Q: What does HSE06 on r2SCAN geometries give for an In atom (bonded to 6 O; 3.92 Å from the defect) at an O vacancy holding one H (charge +1; as H on metal; the missing O was bonded to 1 In and 2 Ga; nearest metals Ga at 2.1 Å, In at 2.3 Å, Ga at 2.7 Å, Ga at 3.3 Å and In at 3.5 Å) in amorphous In-Ga oxide (In:Ga = 3:1) (remark: such values missed their lab check, which had only other elements; a learned potential made the glass)?
A: The ¹¹⁵In quadrupolar coupling constant C_Q is -195 MHz.

Task: estimate the HSE06 on r2SCAN geometries result for an In atom (bonded to 5 O and 1 H; to 5 O without the defect; 2.09 Å from the defect) at interstitial H (charge -1; as H on metal; nearest metals In at 1.9 Å, In at 2.1 Å, In at 3.6 Å, In at 3.7 Å and In at 3.8 Å) in amorphous In-Zn-O with In:Zn = 2:1 (remark: such values missed their lab check, which had only other elements; a learned potential made the glass; usually not the lowest form at this charge).
Answer: ¹¹⁵In quadrupolar coupling constant C_Q -147 MHz

Task: estimate the LAK on r2SCAN geometries result for an In atom (bonded to 5 O; 3.96 Å from the defect) at interstitial H (charge -1; as a hydroxyl; nearest metals In at 2.5 Å, Zn at 2.6 Å, In at 2.8 Å, Zn at 2.8 Å and Zn at 2.8 Å) in low-density non-crystalline InGaZnO₄ (mass density 4.75 g/cm³) (remark: such values missed their lab check, which had only other elements; a learned potential made the glass; metals trap two of the electrons, and in HSE06 such forms are almost never as stable as charge +1; includes a lasting rearrangement of the glass).
Answer: ¹¹⁵In quadrupolar coupling constant C_Q -126 MHz

Q: What does LAK on r2SCAN geometries give for an In atom (bonded to 5 O; 3.67 Å from the defect) at an O vacancy (charge +2; the missing O was bonded to 1 In and 2 Ga; nearest metals In at 2.2 Å, Ga at 2.2 Å, Ga at 2.3 Å, In at 3.4 Å and Zn at 3.4 Å) in amorphous InGaZnO_x (In/Ga/Zn molar ratio 2/3/1) (remark: such values missed their lab check, which had only other elements; a learned potential made the glass)?
A: The ¹¹⁵In quadrupolar coupling constant C_Q is 162 MHz.

Task: estimate the LAK on r2SCAN geometries result for an In atom (bonded to 6 O at 2.10 to 2.35 Å) in amorphous In-Ga-Zn oxide (In:Ga:Zn = 2:1:1) (defect-free, quenched sample 5) (remark: such values missed their lab check, which had only other elements; a learned potential made the glass; the sign means little, as η is near 1).
Answer: ¹¹⁵In quadrupolar coupling constant C_Q 206 MHz

Q: What does r2SCAN give for an In atom (bonded to 5 O; 3.31 Å from the defect) at an O vacancy (charge 0; the missing O was bonded to 1 In and 2 Ga; nearest metals Ga at 1.6 Å, Ga at 1.7 Å, In at 2.2 Å, In at 3.3 Å and Ga at 3.5 Å) in amorphous In-Ga-O with In:Ga = 1:2 (remark: such values missed their lab check, which had only other elements; a learned potential made the glass)?
A: The ¹¹⁵In quadrupolar coupling constant C_Q is -182 MHz and the quadrupolar asymmetry is 0.51.

Task: estimate the HSE06 on r2SCAN geometries result for an In atom (bonded to 5 O; 2.87 Å from the defect) at an O vacancy (charge 0; the missing O was bonded to 3 In; nearest metals In at 1.5 Å, In at 1.9 Å, In at 2.9 Å, In at 3.5 Å and In at 3.7 Å) in amorphous InGaZnO_x (In/Ga/Zn molar ratio 4/1/1) (remark: such values missed their lab check, which had only other elements; a learned potential made the glass; the structure isn't a minimum in HSE06).
Answer: ¹¹⁵In quadrupolar coupling constant C_Q 265 MHz

Task: estimate the HSE06 on r2SCAN geometries result for an In atom (bonded to 5 O; 3.66 Å from the defect) at an O vacancy holding one H (charge +1; as H on metal; the missing O was bonded to 1 In and 3 Zn; nearest metals Zn at 1.7 Å, In at 2.2 Å, Zn at 2.4 Å, Zn at 2.5 Å and In at 3.3 Å) in amorphous In-Zn-O with In:Zn = 1:1 (remark: such values missed their lab check, which had only other elements; a learned potential made the glass).
Answer: ¹¹⁵In quadrupolar coupling constant C_Q -117 MHz

Task: estimate the r2SCAN with semicore states result for an In atom (bonded to 7 O at 2.09 to 2.53 Å) in amorphous In-Ga oxide (In:Ga = 1:1) (defect-free, quenched sample 4) (remark: such values missed their lab check, which had only other elements; a learned potential made the glass).
Answer: ¹¹⁵In quadrupolar coupling constant C_Q -201 MHz

Task: estimate the HSE06 on r2SCAN geometries result for an In atom (bonded to 6 O; 3.74 Å from the defect) at an O vacancy holding one H (charge +1; as H on metal; the missing O was bonded to 1 In, 1 Ga and 2 Zn; nearest metals Zn at 2.0 Å, Zn at 2.0 Å, In at 2.2 Å, Ga at 2.5 Å and Zn at 3.4 Å) in amorphous InGaZnO_x (In/Ga/Zn molar ratio 1/1/2) (remark: such values missed their lab check, which had only other elements; a learned potential made the glass).
Answer: ¹¹⁵In quadrupolar coupling constant C_Q 208 MHz

Q: What does r2SCAN give for an In atom (bonded to 6 O; 3.65 Å from the defect) at interstitial H (charge -1; as a hydroxyl; nearest metals In at 2.6 Å, In at 2.6 Å, Zn at 2.7 Å, Zn at 2.8 Å and Zn at 3.0 Å) in amorphous InGaZnO_x (In/Ga/Zn molar ratio 2/1/2) (remark: such values missed their lab check, which had only other elements; a learned potential made the glass; it may ionize in a larger cell; metals trap two of the electrons, and in HSE06 such forms are almost never as stable as charge +1; includes a lasting rearrangement of the glass; the sign means little, as η is near 1)?
A: The ¹¹⁵In quadrupolar coupling constant C_Q is -181 MHz and the quadrupolar asymmetry is 0.94.

Task: estimate the r2SCAN result for an In atom (bonded to 6 O at 2.10 to 2.41 Å) in amorphous InGaZnO_x (In/Ga/Zn molar ratio 10/1/1) (defect-free, quenched sample 3) (remark: such values missed their lab check, which had only other elements; a learned potential made the glass).
Answer: ¹¹⁵In quadrupolar coupling constant C_Q 234 MHz and quadrupolar asymmetry 0.68

Q: What does r2SCAN give for an In atom (bonded to 5 O and 1 H; to 5 O without the defect; 1.91 Å from the defect) at interstitial H (charge -1; as H on metal; nearest metals In at 1.9 Å, In at 1.9 Å, In at 2.5 Å, In at 2.8 Å and Zn at 3.3 Å) in amorphous In-Ga-Zn oxide (In:Ga:Zn = 5:1:3) (remark: such values missed their lab check, which had only other elements; a learned potential made the glass; usually not the lowest form at this charge)?
A: The ¹¹⁵In quadrupolar coupling constant C_Q is 171 MHz and the quadrupolar asymmetry is 0.63.

Q: What does LAK on r2SCAN geometries give for an In atom (bonded to 6 O at 2.13 to 2.25 Å) in amorphous In-Zn-O with In:Zn = 1:5 (defect-free, quenched sample 2) (remark: such values missed their lab check, which had only other elements; a learned potential made the glass)?
A: The ¹¹⁵In quadrupolar coupling constant C_Q is 89 MHz.

Task: estimate the r2SCAN result for an In atom (bonded to 6 O at 2.08 to 2.37 Å) in amorphous In2O3 (defect-free, quenched sample 2) (remark: such values missed their lab check, which had only other elements; a learned potential made the glass).
Answer: ¹¹⁵In quadrupolar coupling constant C_Q -231 MHz and quadrupolar asymmetry 0.81

Task: estimate the r2SCAN result for an In atom (bonded to 5 O at 2.08 to 2.26 Å) in amorphous In-Ga-O with In:Ga = 1:5 (defect-free, quenched sample 2) (remark: such values missed their lab check, which had only other elements; a learned potential made the glass).
Answer: ¹¹⁵In quadrupolar coupling constant C_Q 237 MHz and quadrupolar asymmetry 0.42

Task: estimate the LAK on r2SCAN geometries result for an In atom (with a share of the trapped electrons; neighbours O at 2.11, 2.14 and 2.15 Å; nearest metal Zn at 2.59 Å; 2.41 Å from the defect) at interstitial H (charge -1; as a hydroxyl; nearest metals In at 2.4 Å, Zn at 2.5 Å, Zn at 2.6 Å, Zn at 2.8 Å and Zn at 2.9 Å) in amorphous In-Zn-O with In:Zn = 1:3 (remark: such values missed their lab check, which had only other elements; a learned potential made the glass; it may ionize in a larger cell; metals trap two of the electrons, and in HSE06 such forms are almost never as stable as charge +1; includes a lasting rearrangement of the glass).
Answer: ¹¹⁵In quadrupolar coupling constant C_Q -367 MHz and quadrupolar asymmetry 0.06

Q: What does r2SCAN give for an In atom (bonded to 6 O; 3.09 Å from the defect) at interstitial H (charge -1; as a hydroxyl; nearest metals Zn at 2.3 Å, Zn at 2.5 Å, In at 2.5 Å, In at 2.8 Å and Ga at 3.0 Å) in amorphous InGaZnO_x (In/Ga/Zn molar ratio 3/1/1) (remark: such values missed their lab check, which had only other elements; a learned potential made the glass; metals trap two of the electrons, and in HSE06 such forms are almost never as stable as charge +1; includes a lasting rearrangement of the glass)?
A: The ¹¹⁵In quadrupolar coupling constant C_Q is -185 MHz and the quadrupolar asymmetry is 0.82.

Q: What does HSE06 on r2SCAN geometries give for an In atom (bonded to 6 O; to 5 O without the defect; 2.68 Å from the defect) at interstitial H (charge -1; as a hydroxyl; nearest metals Zn at 2.5 Å, Zn at 2.6 Å, In at 2.7 Å, Ga at 3.0 Å and Zn at 3.0 Å) in amorphous InGaZnO_x (In/Ga/Zn molar ratio 1/3/6) (remark: such values missed their lab check, which had only other elements; a learned potential made the glass; it may ionize in a larger cell; metals trap two of the electrons, and in HSE06 such forms are almost never as stable as charge +1; includes a lasting rearrangement of the glass)?
A: The ¹¹⁵In quadrupolar coupling constant C_Q is -207 MHz.

Q: What does r2SCAN with semicore states give for an In atom (bonded to 4 O at 2.02 to 2.08 Å) in amorphous InGaZnO_x (In/Ga/Zn molar ratio 1/3/2) (defect-free, quenched sample 7) (remark: such values missed their lab check, which had only other elements; a learned potential made the glass)?
A: The ¹¹⁵In quadrupolar coupling constant C_Q is 117 MHz.

Q: What does LAK on r2SCAN geometries give for an In atom (bonded to 5 O at 2.02 to 2.27 Å) (the higher in coupling of 2 such) in amorphous InGaZnO_x (In/Ga/Zn molar ratio 2/2/1) (defect-free, quenched sample 4) (remark: such values missed their lab check, which had only other elements; a learned potential made the glass)?
A: The ¹¹⁵In quadrupolar coupling constant C_Q is 282 MHz.

Task: estimate the r2SCAN result for an In atom (bonded to 5 O; 2.85 Å from the defect) at interstitial H (charge +1; as a hydroxyl; nearest metals In at 2.5 Å, In at 2.7 Å, In at 2.8 Å, In at 2.8 Å and In at 2.9 Å) in amorphous In-Zn-O with In:Zn = 5:1 (remark: such values missed their lab check, which had only other elements; a learned potential made the glass).
Answer: ¹¹⁵In quadrupolar coupling constant C_Q 256 MHz and quadrupolar asymmetry 0.56

Q: What does LAK on r2SCAN geometries give for an In atom (bonded to 6 O; to 7 O without the defect; 2.90 Å from the defect) at interstitial H (charge +1; as a hydroxyl; nearest metals Zn at 2.2 Å, Zn at 2.3 Å, Zn at 2.4 Å, In at 2.8 Å and In at 2.9 Å) in amorphous InGaZnO_x (In/Ga/Zn molar ratio 5/1/6) (remark: such values missed their lab check, which had only other elements; a learned potential made the glass)?
A: The ¹¹⁵In quadrupolar coupling constant C_Q is -285 MHz.

Task: estimate the r2SCAN result for an In atom (neighbours O at 2.07, 2.12, 2.15, 2.23 and 2.28 Å; nearest metal In at 3.28 Å; 3.01 Å from the defect) at an O vacancy (charge +2; the missing O was bonded to 3 In and 1 Zn; nearest metals Zn at 1.9 Å, In at 1.9 Å, In at 2.6 Å, In at 2.9 Å and In at 3.0 Å) in amorphous In-Ga-Zn oxide (In:Ga:Zn = 3:1:2) (remark: such values missed their lab check, which had only other elements; a learned potential made the glass).
Answer: ¹¹⁵In quadrupolar coupling constant C_Q 281 MHz and quadrupolar asymmetry 0.36

Q: What does r2SCAN give for an In atom (bonded to 5 O; to 6 O without the defect; 2.70 Å from the defect) at an O vacancy (charge 0; the missing O was bonded to 3 In and 1 Zn; nearest metals Zn at 1.8 Å, In at 2.1 Å, In at 2.6 Å, In at 2.7 Å and Ga at 3.1 Å) in amorphous In-Ga-Zn oxide (In:Ga:Zn = 4:2:3) (remark: such values missed their lab check, which had only other elements; a learned potential made the glass)?
A: The ¹¹⁵In quadrupolar coupling constant C_Q is -176 MHz and the quadrupolar asymmetry is 0.84.